Calculated properties

Task: estimate the HSE06 result for F<sub>6</sub>Sn<sub>2</sub>V (C2/m, No. 12).
Answer: sizes of the largest moments within atomic spheres (V) 2.24 μB

Q: What does r²SCAN+rVV10 give for SbNSe (P21/c)?
A: The formation energy is -0.09 eV/atom.

Task: estimate the r2SCAN result for N<sub>6</sub>Sr<sub>5</sub>V<sub>2</sub> (C2/c, No. 15).
Answer: elastic constant (C11) 146 GPa, elastic constant (C12) 64.2 GPa, elastic constant (C13) 49.2 GPa, elastic constant (C22) 114 GPa, elastic constant (C23) 65.8 GPa and elastic constant (C33) 154 GPa

Q: What does r²SCAN+rVV10 give for BrFK (I4/mmm, No. 139)?
A: The nearest neighbours (Br–Br) is 2.37 Å, the nearest neighbours (Br–F) is 2.48 Å and the nearest neighbours (K–F) is 2.58 Å.

Task: estimate the r2SCAN result for BaPd<sub>2</sub>Si (Cmcm, No. 63).
Answer: colour CIELAB (L*) 74, colour CIELAB (a*) 1, colour CIELAB (b*) 4 and colour CIELAB (C*) 4

Q: What does r2SCAN give for Ca<sub>3</sub>Sr<sub>2</sub>Zn<sub>4</sub> (P2<sub>1</sub>/c, No. 14)?
A: The states at the Fermi level per eV per atom of its element (Sr 4d) is 1.06, the states at the Fermi level per eV per atom of its element (Ca 3d) is 0.84 and the states at the Fermi level per eV per atom of its element (Zn 3d) is 0.005.

Q: What does r²SCAN+rVV10 give for Cr<sub>4</sub>PbSe<sub>8</sub> (R-3m, No. 166)?
A: The sizes of spin moments (with spin-orbit coupling, Cr) is 2.81 μB, the sizes of spin moments (with spin-orbit coupling, Se) is 0.18 μB and the net spin moment (with spin-orbit coupling) is 10.35 μB per formula unit.

Q: What does r²SCAN+rVV10 give for NaRb<sub>2</sub>Sb<sub>2</sub>Sc (Ibam, No. 72)?
A: The quadrupole coupling size (Na) is 1.97 MHz, the highest NQR line (Na) is 1.10 MHz, the field gradient Vzz (Sc) is -1.99 ×10²¹ V/m², the field gradient's asymmetry (Sc) is 0.29, the quadrupole coupling size (Sc) is 10.6 MHz and the highest NQR line (Sc) is 2.25 MHz.

Task: estimate the r2SCAN result for AuPd<sub>4</sub>Te (Cmmm, No. 65).
Answer: plasma frequency 4.84 eV, rms Fermi velocity 5.82 ×10⁵ m/s, resistivity times mean free path 12.8 ×10⁻¹⁶ Ω m², lowest plasma frequency 4.54 eV, highest plasma frequency 5.37 eV and resistivity times mean free path along best axis 10.5 ×10⁻¹⁶ Ω m²

Task: estimate the r2SCAN result for Rb2SrPuO4 (P2/m).
Answer: formation energy -2.62 eV/atom

Task: estimate the r2SCAN result for CoFe<sub>3</sub>Ni<sub>2</sub> (Cmmm, No. 65).
Answer: formation energy -0.07 eV/atom

Q: What does r2SCAN give for ordered Sr<sub>0.25</sub>Ca<sub>0.75</sub>Ag (Pmm2, No. 25)?
A: The field gradient Vzz (Sr) is -0.07 ×10²¹ V/m², the field gradient's asymmetry (Sr) is 0.83, the quadrupole coupling size (Sr) is 0.509 MHz and the highest NQR line (Sr) is 0.080 MHz.

Task: estimate the r²SCAN+U result for Mg<sub>4</sub>Mn<sub>9</sub>O<sub>13</sub> (R3m, No. 160).
Answer: energy above hull 14 meV/atom and density 4.88 g/cm³

Task: estimate the r²SCAN+rVV10 result for Ce<sub>2</sub>Se<sub>4</sub>Sr (I-42d, No. 122).
Answer: electrons per atom (filled shells, Ce 5d) 1.8, electrons per atom (filled shells, Ce 4f) 1.2, band centre from the valence band top (filled shells, Ce 4f) -0.20 eV, electrons per atom (filled shells, Se 4p) 4.8 and band centre from the valence band top (filled shells, Se 4p) -2.74 eV

Task: estimate the r2SCAN result for ordered FeRu<sub>2</sub>Ga<sub>0.5</sub>Al<sub>0.5</sub> (P4/mmm, No. 123).
Answer: bulk modulus 234 GPa

Task: estimate the r2SCAN result for GaMgRu<sub>2</sub>Sc<sub>4</sub> (R-3m, No. 166).
Answer: volume 18.0 Å³/atom